DFT results

When ordered Hg0.8Zn0.2Se0.4Te0.6 in R3m (shear strain of +4.5% between the [0001] and [1-100] directions) is calculated with LDA, the strain-induced change in total energy is 2.467 meV per atom and the τ_shear is 0.573 GPa.